With HSE06 ΔSCF on r2SCAN+rVV10 geometries, we obtain for a surface Al atom (bonded to 5 O, and to O of the adsorbate; 2.0 Å below the adsorbate-free surface's top heavy atom) beside intact adsorbed RuCpEt(CO)2 on OH-terminated amorphous Al2O3 (7.2 OH nm⁻²) (θ = 0.90 nm⁻²) (remark: its lab check passed, but had no case like this; one small patch, and a learned potential made the glass; the surface is metastable, as it has a lower form; its calibration, in a metal, may not carry over) a core-level Al 2p3/2 binding energy (from the vacuum level of the adsorbate-free surface, calibrated to one measured line) of 80.03 eV.